| formula | system | theory | remark | Hf 4f7/2 BE shift from Hf with 4 bonded Cl neighbors in HfCl4 vapor [eV] |
|---|---|---|---|---|
| hydroxyl-covered monoclinic HfO2(-111) with OH densities of 2.3 nm⁻² (terminal) and 2.3 nm⁻² (bridging) | Hf atom (in Cl2Hf; bonded to 2 Cl, and to 2 O of the surface) of the adsorbed product of the step O-H* + O-HfCl3* → (O)2HfCl2* + HCl (earlier: HfCl4 binds at O-H and loses Cl as HCl), at a coverage of 0.76/nm² | HSE06 ΔSCF on r²SCAN+rVV10 geometries | not checked against measurements; the product may have lower forms; less sure for a transition metal in a compound | -2.51 |